Calculated properties

At the PBEsol level, Ta substituting for Ru at the Σ3 (111)[11̄0] symmetric tilt grain boundary in RuAl with the CsCl structure (one solute atom per 0.62 nm²) (remark: not checked against measurements) shows an E_seg at the most stable segregation site, relative to a substitutional site in bulk RuAl (negative if bound) of -0.51 eV.